Formula  Space group  System  Functional  Remark  Result
OH-terminated α-cristobalite SiO2(101) with 4.9 single Si-OH groups per nm²  -  band of the O-H stretch of OH bonded to Si (one mode per cell) at the reacting site after the step Ru(chd)(CO)3 → Ru(chd)(CO)2* + CO (chd = 1,3-cyclohexadiene), 1.6 nm² cell  r²SCAN+rVV10  such values missed their lab check in r2SCAN+rVV10; the product may have lower forms  harmonic wavenumber 3816 1/cm; ν_anh (Morse estimate) 3629 1/cm; harmonic wavenumber after deuteration (H → D) 2778 1/cm
β-Si3N4(0001) with NH2 and NH coverages of 6.0 and 6.0 nm⁻²  -  band of the C-O stretch of CO bonded to Ru (the lower in wavenumber of 2 such; one mode per cell) at the reacting site after the step Ru(dmbd)(CO)3 → Ru(dmbd)(CO)2* + CO (dmbd = 2,3-dimethylbutadiene), 1.5 nm² cell  r²SCAN+rVV10  such values missed their lab check in r2SCAN+rVV10; the product may have lower forms  harmonic wavenumber 1947 1/cm; harmonic wavenumber after deuteration (H → D) 1946 1/cm
Ru(0001), with a quarter layer of O in hcp hollows (2×2)  -  band of the rock of CH3 bonded to C (mixed with the twist of CH2 bonded to C and Zn; the 3rd highest in wavenumber of 4 such; 3 modes per cell) at the reacting site after the step ZnEt2 → ZnEt* + Et*, 1.0 nm² cell  GGA-PBEsol  such values missed their lab check in r2SCAN+rVV10; the product may have lower forms  intensity-weighted mean harmonic frequency 917 1/cm
OH-functionalized 4H-SiC(0001) with one group per top-layer Si atom  -  band of the O-H stretch of hydrogen-bonded OH bonded to Hf and Si (the lower in wavenumber of 2 such; one mode per cell) at the reacting site after the step O-H* + Hf(NMe2)4 → O-Hf(NMe2)3* + HNMe2, 1.0 nm² cell  rev-vdW-DF2  an idealized termination; the product may have lower forms  harmonic wavenumber 3227 1/cm
a-InGaZnO4 (6.9 OH/nm²)  -  band of the antisymmetric C-H stretch of CH3 bonded to C (6 modes per cell) at the reacting site after the step O-H* + Si(OEt)4 → O-Si(OEt)3* + EtOH, 1.2 nm² cell  GGA-PBEsol  such values missed their lab check in r2SCAN+rVV10; one small patch, and a learned potential made the glass; the product may have lower forms  intensity-weighted mean harmonic frequency 3024 1/cm
HfO2  Pca21  N on O's site next to Si on Hf's site, charge +3, at a 3-fold site of O, C1 symmetry, local vibrational mode: the 2nd highest of 2  r²SCAN  its lab check passed, but had no case like this  harmonic wavenumber 845 1/cm; wavenumber ν̃ in the harmonic approximation (Si-30 replacing Si-28 on the defect's Si site) 836 1/cm; ω_harm (¹⁶O→¹⁸O, one O at 1.69 Å from defect Si) 828 1/cm
adsorbate-free Si(001)-(2x1)  -  band of the symmetric stretch of H bonded to Ge and Si (one mode per cell) at the reacting site after the step Ge2H6(g) → Ge2H5* + H* (at the two atoms of one dimer (bare Si and bare Ge)), 2.4 nm² cell  GGA-PBEsol  the product may have lower forms  harmonic wavenumber 896 1/cm
hexagonal La2O3  -  complex formed by nitrogen substituting for oxygen and aluminum substituting for lanthanum, charge +4, at a 4-fold site of O, C1 symmetry, local vibrational mode: the highest of 6  HSE06 at r²SCAN's lattice  its lab check passed, but had no case like this  harmonic wavenumber 1249 1/cm
GaN  -  complex formed by the gallium self-interstitial and boron substituting for gallium, charge 0, Cs symmetry, local vibrational mode: the 2nd highest of 4, mostly of atoms other than the defect's B  PBEsol at r²SCAN's lattice  -  harmonic wavenumber 762 1/cm
zinc-blende Si0.5Ge0.5  F-43m, cubic  complex formed by phosphorus substituting for silicon and phosphorus substituting for germanium, an ordered alloy, charge 0, C3v symmetry, local vibrational mode: the only one, 2-fold degenerate  RPBE at r²SCAN's lattice  -  harmonic wavenumber for a supercell of 64 lattice sites with single-k-point sampling 456 1/cm
Ir(111) with no preadsorbed species  -  band of the bend of IrH bonded to 9 Ir and Si (mixed with the Si-Cl stretch of Cl bonded to Ir and Si; the lower in wavenumber of 2 such; one mode per cell) at the reacting site before the step SiH2Cl* → SiH2* + Cl* (earlier: SiH2Cl2 dissociates at its bond to Cl), 1.0 nm² cell  rev-vdW-DF2  such values missed their lab check in r2SCAN+rVV10; one H had left the Si atom beforehand, which the equation doesn't show  harmonic wavenumber 343 1/cm